First-principles data

Within GGA-PBE, HfSi3O8 (space group P-4m2, #115) (at 12 GPa) is found to have a lattice constant a of 3.567 Å, a lattice constant c of 9.089 Å, a density of 5.610 g/cm³, a mean distance to the nearest neighbour of 1.771 Å and a mean distance from the Hf site to its 4 nearest neighbours of 1.939 Å.
BaAl2SnO6 (space group I-42m, #121) was studied in GGA-PBEsol, where its lattice constant a equals 5.400 Å, its lattice constant c equals 7.525 Å, its density equals 6.145 g/cm³ and its mean distance to the nearest neighbour equals 2.023 Å.
Hf5CN4 (space group R-3m, #166) (+2% biaxial strain in the (0001) plane) was studied in GGA-PBEsol, where its lattice constant a equals 3.261 Å, its lattice constant c equals 38.45 Å, its density equals 13.52 g/cm³, its mean distance to the nearest neighbour equals 2.267 Å, its shortest distance from N to its first shell of neighbours equals 2.261 Å and its longest distance from N to its first shell of neighbours equals 2.314 Å.
Ga3Al2N5 (space group I-4m2, #119) (+1.5% uniaxial strain along [001]) was studied in GGA-PBE, where its lattice constant a equals 3.162 Å, its lattice constant c equals 22.73 Å, its density equals 4.868 g/cm³, its mean distance to the nearest neighbour equals 1.940 Å, its shortest distance from N to its first shell of neighbours equals 1.913 Å and its longest distance from N to its first shell of neighbours equals 1.973 Å.